Simulation summary

We ran HISS on NiMg2SrF8 (P2/m) and found that its computed energy band gap is 7.97 eV.